Computed values

1. N diffusion along the (21-31) twin boundary in hcp Ru: PBEsol (remark: the same calculation in r2SCAN missed its lab check) energy of substitutional N relative to the lowest-energy N configuration there 1.43 eV, energy difference between interstitial N and the most stable state of N there 0.00 eV
2. an extra He atom in amorphous Ti35Si22N43, mean over cells: r2SCAN on a learned potential's geometries (remark: a learned potential made the glass) mean hop length along the easiest endless path 2.1 Å